Simulation summary

Task: estimate the r2SCAN+rVV10 result for Gd2SCl4 (C2/c).
Answer: cell volume per atom 23 A^3/atom

Q: What does DFT-r2SCAN give for ZnAlAsSe (R3m)?
A: The cell volume per atom is 23 A^3/atom.